Computed values

We ran HSE on SrGaI<sub>5</sub> (space group I-4) and found that its magnetic moment is 0.00 μB per atom.
We ran r2SCAN+rVV10 on La<sub>2</sub>AsO<sub>4</sub>(N<sub>3</sub>) (space group P-1) and found that its magnetic moment is 0.00 μB per atom.
When LiI<sub>3</sub> (space group C2) is calculated with r2SCAN+D4, the magnetic moment is 0.00 μB per atom.
When VFeSb (space group F-43m) is calculated with r²SCAN, the magnetic moment is 0.00 μB per atom.
We ran r2SCAN+D4 on Nb2TeO7 (space group P21/c) and found that its magnetic moment is 0.00 μB per atom.
When LuIr<sub>2</sub>B<sub>2</sub> (space group I4/mmm) is calculated with r²SCAN, the magnetic moment is 0.00 μB per atom.
We ran r²SCAN on YSiB (space group I4<sub>1</sub>md) and found that its magnetic moment is 0.00 μB per atom.
We ran r²SCAN on Sr(ClO2)(IO3) (space group Cm) and found that its magnetic moment is 0.00 μB per atom.